reaction RuO(tmm)* → RuO* + tmm* on Ru(0001), tmm: trimethylenemethane
functional: r2SCAN+rVV10//rev-vdW-DF2
remark: the same calculation in rev-vdW-DF2 missed its lab check
forward activation barrier from the adsorbed reactant: 0.87 eV